Simulation summary

With PBEsol, we obtain for PtAgZn<sub>2</sub> intermetallic (Fm-3m, No. 225) (remark: without LO-TO splitting) an ω<sub>max</sub>(Γ) of 176 1/cm. With r²SCAN, we obtain for Ni<sub>5</sub>Cd intermetallic (P4/mmm, No. 123) (remark: without LO-TO splitting) an ω<sub>max</sub>(Γ) of 281 1/cm. With r²SCAN, we obtain for rubidium gold fluoride (Rb<sub>2</sub>AuF) (R-3m, No. 166) (remark: without LO-TO splitting) an ω<sub>max</sub>(Γ) of 165 1/cm. With PBEsol, we obtain for Hf4GeC2S (P-6m2) (remark: without LO-TO splitting) an ω<sub>max</sub>(Γ) of 607 1/cm. Calculations on ZnCu<sub>2</sub>SiS<sub>3</sub>Se (Cm, No. 8) with r²SCAN (remark: without LO-TO splitting) yield an ω<sub>max</sub>(Γ) of 489 1/cm. Calculations on TiCs<sub>2</sub>Br<sub>5</sub>I (I4mm, No. 107) with PBEsol (remark: without LO-TO splitting) yield an ω<sub>max</sub>(Γ) of 251 1/cm. Calculations on HfRh2Ga (I4/mmm) with HSE06 (remark: without LO-TO splitting) yield an ω<sub>max</sub>(Γ) of 200 1/cm. With PET-OMAD-S (machine-learned potential), we obtain for Cu<sub>3</sub>Zn<sub>2</sub>Al intermetallic (Cmmm, No. 65) (constrained to the Au<sub>3</sub>Zn<sub>2</sub>Al lattice) (remark: without LO-TO splitting) an ω<sub>max</sub>(Γ) of 197 1/cm.